{"compound": "orthorhombic YSnSi", "space_group": "No. 63", "method": "r2SCAN", "density [g cm⁻³]": 5.60, "energy above the convex hull of competing phases [meV atom⁻¹]": 41, "E_coh per atom [eV atom⁻¹]": 4.62, "electronic DOS g(E_F) [per eV per atom]": 0.40}
{"compound": "SrCaU2O8", "space_group": "P2/m", "method": "HSE06", "calculated E_gap [eV]": 3.61}
{"compound": "hexagonal Ba₃La₅Ga₁₂", "space_group": "No. 187", "method": "r2SCAN+rVV10", "calculated E_gap [eV]": 0.00}
{"compound": "cubic LuScPd₂", "space_group": "No. 225", "method": "r2SCAN", "net magnetization [μB/atom]": 0.00}